DFT results

Calculations on a free-standing (100) film of 7 cation layers cut from polar orthorhombic (Pca21) ZrO2 (polar axis c, bare) with PBEsol on r2SCAN+rVV10 geometries (remark: not checked against measurements) yield a surface energy (mean of both faces) of 1.5 J/m², an energy relative to the bulk monoclinic (P21/c) phase of 387.1 meV per cation, an energy of the crystal that it was cut from relative to the bulk monoclinic (P21/c) phase of 52.3 meV per cation and a magnitude of the difference between its faces' vacuum levels of 0.01 eV.

Calculations on a free-standing Hf₀.₅Zr₀.₅O₂ slab (parent phase: monoclinic P21/c, orientation: (010), cation layers: 5) (Hf and Zr in alternate planes, bare) with r2SCAN on r2SCAN+rVV10 geometries (remark: not checked against measurements; it may have no barrier to the lower form; only metastable) yield a surface energy (mean of both faces) of 1.8 J/m², an energy relative to the bulk monoclinic (P21/c) phase of 602.6 meV per cation and a magnitude of the difference between its faces' vacuum levels of 0.18 eV.

With PBEsol on r2SCAN+rVV10 geometries, we obtain for a free-standing (111) film of 3 cation layers cut from monoclinic (P21/c) HfO2 (with 4 H2O taken up on each face per 49 Å² cell) (remark: the same calculation in r2SCAN+rVV10 missed its lab check) a surface energy (mean of both faces, relative to the crystal and free H2O at 0 K) of -0.2 J/m² and an energy change from the bare film (per H2O taken up, negative if favorable) of -1.232 eV.